| Compound | Symmetry | System | Functional | Result |
|---|---|---|---|---|
| SrPuO4 | R-3m | (11-20) surface, 3.9 Å film | DFT-r2SCAN | electron affinity χ 3.37 eV |
| rhombohedral VTe2 | R3m, no. 160 | two-dimensional structure, 1 layer thick | r2SCAN+D3(BJ)+SOC | electron affinity χ 4.90 eV |
| stannite-type SnHgCu2Te4 | - | Ir-on-Sn substitution (IrSn), sublattice concentration 1/4 | DFT-HSE06 | theoretical largest spacing between adjacent energy levels near the Fermi level 0.344 eV; theoretical energy gap between occupied and unoccupied states 0.000 eV |
| Bi2In8Au | - | (100) slab, ~8 Å thick, indexed on the ordered crystal's axes, outermost In replaced by Sn | PBEsol+D3(BJ) | workfunction 4.15 eV |
| tetragonal AlAg2Y3 | P4/mmm, no. 123 | (110)-oriented surface, 5.0-Å-thick slab | DFT-r2SCAN | near-Fermi-level density of states (DOS, window half-width ≈ 0.2 eV) 1.288 states/eV per atom |
| rhombohedral AuK3Se2 | R-3c, no. 167 | neutral K vacancy (VK), 24 atoms/cell | DFT (LDA) | total spin magnetic moment of the cell 0.953 μ_B; maximum spin magnetic moment on a single atom 0.130 μ_B |
| monoclinic B4NP2As | Cm, no. 8 | (010)-oriented surface, 7.6-Å-thick slab | DFT-r2SCAN | surface formation energy 0.28 J m-2 |
| tetragonal Y8Ge5S | I-4, no. 82 | As-on-Ge substitution (AsGe) (site 2 of 2), sublattice concentration 1/10 | DFT-r2SCAN | a 8.723 Å; lattice constant c 8.882 Å; avg. dopant–NN distance (8 neighbors) 3.049 Å; relative change in volume per atom -0.046 % |
| tetragonal PtCo4Ir3 | P4mm, no. 99 | (110)-oriented surface, 5.6-Å-thick slab | DFT-HSE06 | near-Fermi-level density of states (DOS, window half-width ≈ 0.2 eV) 0.458 states/eV per atom; spin polarization near the Fermi level -31.66 %; maximum spin magnetic moment on a single atom 2.443 μ_B |
| tetragonal Co6MoTi | P4/mmm, no. 123 | Al-on-Co substitution (AlCo) (next to 8 Co, 2 Mo and 2 Ti), sublattice concentration 1/24 | DFT-r2SCAN | a 3.551 Å; lattice constant c 7.156 Å; avg. dopant–NN distance (12 neighbors) 2.558 Å; relative change in volume per atom 1.186 % |
| monoclinic MgO8Cl2 | P2_1/c, no. 14 | neutral O vacancy (VO) (site 4 of 4), pure-element reservoirs, 44-atom supercell | DFT-PBEsol | defect formation enthalpy ΔH_f 0.92 eV |
| Cs2AgAuCl6 | I4/mmm | (100) surface, 3.6 Å film | DFT-HSE06 | nearest-neighbor distance averaged over all atoms 2.560 Å; distance between the top and bottom atomic planes of the slab 3.233 Å; minimum distance between any two atoms 2.297 Å |